When HfSnS2Se2 (P2/m) is calculated with HSEsol (remark: doubtful: the gap is so narrow that the bands may be crossed or inverted), the calculated direct band gap is 0.737 eV. When the (11-20) surface of α-GeTe (R3m) (12.5 Å film) is calculated with RPBE, the calculated direct band gap is 0.630 eV.